crystal; case; functional; remark; log10 of the rate constant in cm³ molecule⁻¹ s⁻¹ (100 °C, high-pressure limit); log10 of the rate constant in cm³ molecule⁻¹ s⁻¹ (200 °C, high-pressure limit); log10 of the rate constant in cm³ molecule⁻¹ s⁻¹ (300 °C, high-pressure limit); log10 of the rate constant in cm³ molecule⁻¹ s⁻¹ (400 °C, high-pressure limit)
gas-phase reaction NH3 + cyclo[CH2SiH2CH2SiH2] → CH3SiH2CH2SiH2NH2; "second reactant: a molecular model of a carbosilane ring of two Si; surface modeled: a low-k organosilicate"; transition-state theory with Eckart tunneling on ωB97M-V//ωB97X-D3(BJ); not checked against measurements; -32.0; -28.0; -25.4; -23.5
bimolecular gas-phase abstraction step CH3 + RhCl(CO)2 → CH3Cl + Rh(CO)2; -; transition-state theory with Eckart tunneling on CCSD(T)//ωB97X-D3(BJ); "not checked against measurements; the pair may be trapped as a complex; its basis overbinds saddles with such heavy atoms, so the barrier is probably too low"; -18.5; -17.5; -16.7; -16.2